[PBEsol] TaNb4N5 (R-3m): DOS within ~0.2 eV of EF = 0.475 states/eV per atom
[r2SCAN] LuYZrTa (Pmm2), ε_biax = -2.25% in the (001) plane: DOS within ~0.2 eV of EF = 1.086 states/eV per atom, average vF = 2.552 10⁵ m/s, elastic strain energy = 11.61 meV atom⁻¹, mean in-plane stress σ∥ (positive = tensile) = -3.085 GPa
[PBE] W4NS (I-4m2), lattice parameters set to W4CS values: DOS within ~0.2 eV of EF = 0.870 states/eV per atom
[WC] Li2Ag (P6/mmm): DOS within ~0.2 eV of EF = 0.363 states/eV per atom, average vF = 7.957 10⁵ m/s, elastic stiffness c12 = 25.79 GPa
[PBEsol] LiZn3B (P6/mmm) (remark: doubtful): DOS within ~0.2 eV of EF = 0.243 states/eV per atom
[PBE+D3] Ag6InBi (Pmm2): DOS within ~0.2 eV of EF = 0.314 states/eV per atom
[rVV10] cubic Laves phase MgZn2: DOS within ~0.2 eV of EF = 0.259 states/eV per atom
[PBEsol] TaWCo6 (P-6m2), uniaxial [11-20] strain of +2.4%, laterally clamped: DOS within ~0.2 eV of EF = 0.982 states/eV per atom, elastic strain energy = 9.296 meV atom⁻¹, longitudinal stress in uniaxial tension (+) or compression (−) = 10.82 GPa
[r2SCAN] B4NPSb2 (R3m): DOS within ~0.2 eV of EF = 0.105 states/eV per atom
[PBEsol] Mn2OS (P-6m2), at 10 gigapascals: DOS within ~0.2 eV of EF = 0.611 states/eV per atom, spin polarization near EF = -56.27 %, max. atomic spin moment ms = 2.197 μB
[rev-vdW-DF2] CuFeOS (P4/nmm): DOS within ~0.2 eV of EF = 1.117 states/eV per atom, spin polarization near EF = -9.47 %, max. atomic spin moment ms = 3.351 μB
[PBE] NbTa3P4 (Pm), -2.4% uniaxial strain along [100]: DOS within ~0.2 eV of EF = 0.356 states/eV per atom, elastic strain energy = 4.803 meV atom⁻¹, longitudinal stress in uniaxial tension (+) or compression (−) = -4.150 GPa
[PBE] WCoGe2Si2 (P4/mmm), lattice parameters set to WMoGe2Si2 values: DOS within ~0.2 eV of EF = 0.378 states/eV per atom
[PBE+D3(BJ)] InAuO (Cmme) (remark: doubtful): DOS within ~0.2 eV of EF = 0.065 states/eV per atom
[PBE] Sr2IrO2S2 (Imm2): DOS within ~0.2 eV of EF = 0.498 states/eV per atom, spin polarization near EF = 2.22 %, max. atomic spin moment ms = 0.158 μB
[PBEsol] Cr3Fe3Ge2 (Amm2): DOS within ~0.2 eV of EF = 0.923 states/eV per atom, spin polarization near EF = 0.84 %, max. atomic spin moment ms = 1.955 μB